First-principles data

a-HfO₂ (6.7 F/nm²), surface Hf atom (bonded to 5 O and F, and to N of the adsorbate; 3.3 Å below the adsorbate-free surface's top heavy atom) beside intact adsorbed Hf(NMe2)4, coverage 0.84 per nm² by PBEsol ΔSCF on r2SCAN+rVV10 geometries (remark: its lab check passed, but had no case like this; one small patch, and a learned potential made the glass; the surface is metastable, as it has a lower form; its calibration, in a metal, may not carry over; less sure for a transition metal in a compound) -> EB(Hf 4f7/2) (adsorbate-free surface E_vac = 0, calibrated to one experimental line) 21.91 eV